At the r2SCAN meta-GGA level, LaYSi (P4/nmm) shows a cell volume per atom of 28.3 Å^3/atom. At the r2SCAN + spin-orbit coupling level, YCo3Al2 (P6/mmm) shows an orbital moment per Co atom (M ∥ c) of 0.077 Bohr magnetons and a μ_orb of Co (spins ∥ a) of 0.066 Bohr magnetons. According to r2SCAN meta-GGA, CrNi2Zn (P4/mmm) has a zz component of the Cr electric-field-gradient tensor in its principal axis system of -0.77 ×10²¹ V/m², an EFG asymmetry (Cr) of 0.00, a size of the Cr NMR quadrupolar coupling CQ of 2.81 MHz, a position of the highest-frequency peak in the chromium NQR spectrum of 1.40 MHz, a zz component of the Ni electric-field-gradient tensor in its principal axis system of 0.93 ×10²¹ V/m² and an EFG asymmetry (Ni) of 0.00. At the r2SCAN meta-GGA level, Pt2AgIn (P4/mmm) shows an imaginary part of the interband dielectric function at 3 eV of 12 and an imaginary part of the interband dielectric function at 5 eV of 5.9. At the r2SCAN+U level, SrNiCoF6 (P-31c) shows an E_f of -2.95 eV/atom. At the r2SCAN meta-GGA level, La2Zn2Ga (C2/m) shows a mean Bader charge on lanthanum atoms of 1.18 e, a mean Bader charge on zinc atoms of -0.68 e and a mean Bader charge on gallium atoms of -1.01 e. At the r2SCAN meta-GGA level, Sr3Pd2Au (Cmmm) shows a ρλ along the worst axis of 24.2 ×10⁻¹⁶ Ω m². At the r2SCAN meta-GGA level, Hf2Zr3Si4 (P2_1/c) shows a cell volume per atom of 18.2 Å^3/atom. At the r2SCAN meta-GGA level, Rb4LiF6 (Cc) shows a net magnetization of 0.049 T. At the r2SCAN meta-GGA level, FeCr2Te4 (C2/m) shows a ρλ along the worst axis of 85.2 ×10⁻¹⁶ Ω m² and a spin polarization of the current of 60 %. At the r2SCAN meta-GGA level, La3Au4Al7 (C2/m) shows an intensity reflection coefficient at 450 nm of 55 %, an intensity reflection coefficient at 550 nm of 58 %, an intensity reflection coefficient at 633 nm of 59 % and an intensity reflection coefficient at 650 nm of 60 %. According to r2SCAN meta-GGA, SrCuTeF (P4/nmm) has an electron effective mass mn* (density of states) of 0.43 m_e, an effective density of states for electrons at T = 300 K of 7.2e+18 per cm³, an energy offset of the second conduction band from the first of 0.35 eV, a hole effective mass of 0.75 m_e, a hole DOS mass mdh of 3.6 m_e and an effective density of states at the valence band edge at 300 K of 1.7e+20 per cm³.